Simulation summary

r²SCAN gives tetragonal Zr$_{4}$RuPd in P4/mmm, No. 123 a formation energy from the elements of -0.5 eV/atom. LAK predicts that Rb2Al2As2O in C2/m has a formation energy from the elements of -1.3 eV/atom. PBEsol+D3 predicts that SrAl2P2 in P63/mmc has a formation energy from the elements of -0.7 eV/atom. SCAN+rVV10 predicts that YAg2Si2 in I4/mmm has a formation energy from the elements of -0.5 eV/atom. r²SCAN gives orthorhombic SrNiIn in Pnma, No. 62 a formation energy from the elements of -0.3 eV/atom. MS0 gives trigonal Ga$_{8}$Bi$_{4}$As$_{3}$Sb in P3m1, No. 156 (remark: doubtful: it includes the strain energy of another functional's geometry) a formation energy from the elements of -0.1 eV/atom. r²SCAN predicts that Mg4Pd3Cu in Cmcm has a formation energy from the elements of -0.6 eV/atom. rSCAN gives Rb2AgYF6 in Fm-3m (remark: doubtful: it includes the strain energy of another functional's geometry) a formation energy from the elements of -3.2 eV/atom. rVV10 gives monoclinic C$_{2}$N$_{4}$O$_{4}$Se$_{3}$ in C2/c, No. 15 a formation energy from the elements of 0.3 eV/atom. MS0 predicts that tetragonal TiMnCo$_{2}$ in P4/mmm, No. 123 (remark: doubtful: it includes the strain energy of another functional's geometry) has a formation energy from the elements of -0.5 eV/atom. GGA-PBEsol gives tetragonal BaSr$_{2}$MgAs$_{2}$O in I4mm, No. 107 a formation energy from the elements of -1.4 eV/atom. DFT-LDA predicts that Sc2SeTe2 in R3m (remark: doubtful: it includes the strain energy of another functional's geometry) has a formation energy from the elements of -1.4 eV/atom. GGA-PBEsol gives cubic Ge$_{7}$C in P$\bar{4}$3m, No. 215 a formation energy from the elements of 0.3 eV/atom. DFT-LDA predicts that TaNbN2 in Pmma (remark: doubtful: it includes the strain energy of another functional's geometry) has a formation energy from the elements of -1.6 eV/atom. MS-B86bl gives monoclinic Al$_{2}$In$_{6}$P$_{2}$Sb$_{5}$As in Cm, No. 8 (remark: doubtful: it includes the strain energy of another functional's geometry) a formation energy from the elements of -0.1 eV/atom. r²SCAN predicts that ScBi2Se4 in R-3m (remark: doubtful: it includes the strain energy of another functional's geometry) has a formation energy from the elements of -0.8 eV/atom.